Calculated properties

Formula; Case; Functional; Remark; ¹⁷O quadrupolar coupling constant C_Q [MHz]; ηQ
InGaZnO₄ quenched into the amorphous state at 270 K ps⁻¹; "O atom (neighbours Ga at 1.78 Å (which has 4 O), Zn at 1.89 Å (4 O), Zn at 1.96 Å (6 O); 3.32 Å from the defect) at an O vacancy (charge +2; the missing O was bonded to 1 Ga and 2 Zn; nearest metals Ga at 2.0 Å, Ga at 3.0 Å, Zn at 3.0 Å, Zn at 3.0 Å and Ga at 3.1 Å)"; LAK on r²SCAN geometries; "such values missed their lab check; a learned potential made the glass; includes a lasting rearrangement of the glass"; 5.25; 0.25